Simulation summary

Task: estimate the HSE06 on r2SCAN geometries result for a Ga atom (bonded to 4 O; 2.27 Å from the defect) at interstitial H (charge +1; as a hydroxyl; nearest metals Ga at 2.3 Å, Ga at 2.3 Å, Zn at 2.5 Å, In at 2.9 Å and In at 3.0 Å) in amorphous InGaZnO4 of low density (5.53 g/cm³) (remark: such values missed their lab check; a learned potential made the glass; includes a lasting rearrangement of the glass; the sign means little, as η is near 1).
Answer: NQCC C_Q for Ga-71 14.8 MHz